Computed values

## gaseous ReO2Cl2⁺, singlet, cation of: dichlorodioxorhenium
ωB97X-D3(BJ) results
zero-point energy: 0.277 eV
minimum harmonic frequency ω_min: 138 1/cm
max. harmonic vib. freq.: 1150 1/cm

## gaseous IrBr(CO)3, name: bromotricarbonyliridium
ωB97X-D3(BJ) results
zero-point energy: 0.722 eV
minimum harmonic frequency ω_min: 44 1/cm
max. harmonic vib. freq.: 2277 1/cm

## gaseous TaH4⁺, singlet, cation of: tantalum tetrahydride
ωB97X-D3(BJ) results
zero-point energy: 0.722 eV
minimum harmonic frequency ω_min: 626 1/cm
max. harmonic vib. freq.: 2063 1/cm

## gaseous NH, name: imidogen
ωB97X-D3(BJ) results
zero-point energy: 0.204 eV
ω_harm: 3297 1/cm

## gaseous Hf(OEt)⁺, singlet, cation of: ethoxohafnium
ωB97X-D3(BJ) results
zero-point energy: 1.924 eV

## gaseous ZrCl4(OMe2)⁺, doublet, cation of: tetrachloro(dimethyl ether)zirconium
ωB97X-D3(BJ) results
zero-point energy: 2.381 eV

## gaseous CoH(CO)3, name: tricarbonylhydridocobalt
ωB97X-D3(BJ) results
zero-point energy: 0.871 eV
minimum harmonic frequency ω_min: 26 1/cm
max. harmonic vib. freq.: 2223 1/cm

## gaseous Fe(iPr-amd)⁻, quintet, anion of: (N,N'-diisopropylacetamidinato)iron
ωB97X-D3(BJ) results
zero-point energy: 6.619 eV

## gaseous W(CF3)Cl5⁻, doublet, anion of: pentachloro(trifluoromethyl)tungsten
ωB97X-D3(BJ) results
zero-point energy: 0.540 eV

## gaseous SiF2(NH3)⁺, doublet, cation of: amminedifluorosilicon
ωB97X-D3(BJ) results
zero-point energy: 1.256 eV
minimum harmonic frequency ω_min: 128 1/cm
max. harmonic vib. freq.: 3507 1/cm

## gaseous CuF2⁺, triplet, cation of: copper difluoride
ωB97X-D3(BJ) results
remark: a ground state's spin is unsure
zero-point energy: 0.087 eV

## gaseous SeMe(SiH3)⁻, doublet, in loosely held pieces, anion of: methyl(silyl)selenium
ωB97X-D3(BJ) results
zero-point energy: 1.536 eV

## gaseous benzotriazole⁻, doublet, anion of: benzotriazole
ωB97X-D3(BJ) results
remark: more diffuse functions might bind the anion more; the ion is at best metastable
zero-point energy: 2.781 eV

## gaseous HfCl3(NH3)⁺, singlet, cation of: amminetrichlorohafnium
ωB97X-D3(BJ) results
zero-point energy: 1.162 eV
minimum harmonic frequency ω_min: 65 1/cm
max. harmonic vib. freq.: 3524 1/cm

## gaseous ScH(vinyl)2⁻, doublet, rearranged, anion of: hydridodivinylscandium
ωB97X-D3(BJ) results
zero-point energy: 2.266 eV

## gaseous NiBr(NH2)⁻, doublet, anion of: amidobromonickel
ωB97X-D3(BJ) results
zero-point energy: 0.651 eV
minimum harmonic frequency ω_min: 92 1/cm
max. harmonic vib. freq.: 3642 1/cm